| Crystal | Symmetry | Theory | Resistivity × MFP, worst axis [×10⁻¹⁶ Ω m²] |
|---|---|---|---|
| Ba<sub>2</sub>AgAu<sub>3</sub>As<sub>4</sub> | P-4m2, tetragonal | r²SCAN | 56.4 |
| Rh<sub>2</sub>GeSb | Pmc2<sub>1</sub>, orthorhombic | r²SCAN | 57.3 |